DFT results

WSTe, neutral W vacancy (12-fold site) in a sheet, 36-atom cell / MS0 / ionization potential 4.91 eV
CoNi$_{5}$(110) surface (P4/mmm), d$_{slab}$ = 6.9 Å / HSE06 hybrid DFT (remark: doubtful: the run may have ended in a false, metastable or unconverged electronic or spin state) / work function 4.36 eV
Zr$_{2}$CoNiSb$_{2}$(110) surface (I$\bar{4}$2d), d$_{slab}$ = 8.5 Å / r2SCAN meta-GGA / mean distance to the nearest neighbour 2.538 Å / distance between the film's outermost nuclei 6.859 Å / shortest distance between two atoms 2.428 Å
La$_{5}$NS$_{4}$(110) surface (I4/mmm), d$_{slab}$ = 11.5 Å / HSE06 hybrid DFT / work function 1.78 eV
YZrB4 (P6/mmm), (11-20) surface, 4.8 Å film / r2SCAN meta-GGA / mean distance to the nearest neighbour 2.030 Å / distance between the film's outermost nuclei 3.747 Å / shortest distance between two atoms 1.703 Å
Pd$_{6}$CuAs(100) surface (I4/mmm), d$_{slab}$ = 10.1 Å / r2SCAN meta-GGA / mean distance to the nearest neighbour 2.582 Å / distance between the film's outermost nuclei 8.626 Å / shortest distance between two atoms 2.433 Å
Ir$_{8}$Cu(100) surface (I4/mmm), d$_{slab}$ = 4.0 Å / DFT (PBEsol) / work function 5.04 eV
ferberite (FeWO$_{4}$) / HSE06 hybrid DFT (remark: doubtful) / calculated band gap 1.84 eV
ordered Ba$_{0.5}$Ca$_{0.5}$Te$_{2}$ (P4/nbm), Na incorporated on the Ca sublattice (NaCa), substitution level 1/8 / r2SCAN meta-GGA / lattice constant a 7.022 Å / lattice constant c 8.616 Å / mean distance from the doped site to its 8 nearest neighbours 3.391 Å / change in volume per atom 0.093 %
TiZn$_{3}$ (P6$_{3}$/mmc) / r2SCAN meta-GGA / density of states within about 0.2 eV of the Fermi level 0.459 states/eV per atom
AuAl (I4/mcm) / DFT (PBEsol) / density of states within about 0.2 eV of the Fermi level 0.313 states/eV per atom
Fe (I4/mmm), Pb substituting for Fe, 1 in 36 / DFT (PBEsol) (remark: doubtful) / mean distance from the doped site to its 12 nearest neighbours 2.601 Å
Nb$_{8}$Co (I4/mmm) / HSE06 hybrid DFT / density of states within about 0.2 eV of the Fermi level 0.698 states/eV per atom
Au$_{2}$Ni$_{3}$Sn$_{2}$(10$\bar{1}$1) surface (R$\bar{3}$m), d$_{slab}$ = 11.0 Å / r2SCAN meta-GGA / work function 4.64 eV
Pd$_{5}$Cu$_{5}$B$_{2}$ (F$\bar{4}$3m), neutral O interstitial (O$_{i}$), 24-atom supercell, elemental reference states / MACE-MPA-0 (machine-learned potential) / formation energy -0.07 eV
CaB$_{2}$N$_{4}$H$_{16}$ (C2/m), neutral antisite B on the N sublattice (BN), 69-site supercell / HSE06+D3(BJ) / calculated widest gap near the Fermi level 6.063 eV / calculated gap between filled and empty levels 6.063 eV
Sc$_{4}$BBi$_{2}$ (I4/mmm) / r2SCAN+SOC / calculated band gap 0.00 eV
TaWN (P4/nmm) / HSE12s / density of states within about 0.2 eV of the Fermi level 0.226 states/eV per atom
In$_{2}$Ga$_{5}$P$_{3}$Sb$_{4}$ (P1), Mg incorporated on the Ga sublattice (MgGa) (site 3 of 5), substitution level 1/15 / r2SCAN meta-GGA / substitution energy 0.38 eV
Mg8Ag2In (Imm2), Sn substituting for In, 1 in 4 / optB88-vdW (remark: doubtful: it includes the strain energy of another functional's geometry) / substitution energy -0.19 eV
Zn$_{7}$SSe$_{6}$ (Imm2), neutral Zn vacancy (VZn) (site 3 of 4), 28-site supercell / r2SCAN meta-GGA (remark: doubtful) / net spin moment of the cell 0.293 μB / largest spin moment on one atom 0.090 μB
Ca$_{2}$SnTe$_{3}$(010) surface (Immm), d$_{slab}$ = 9.5 Å / HSE06 hybrid DFT / calculated band gap 1.64 eV
YRhGe (Pnma), neutral H interstitial (H$_{i}$), 24-atom supercell, elemental reference states / HSE06 hybrid DFT (remark: doubtful: it includes the strain energy of another functional's geometry) / formation energy -0.15 eV
MgB$_{2}$F$_{8}$ (C2/m), two-dimensional crystal, 2L / HSE12s / calculated smallest direct gap 11.10 eV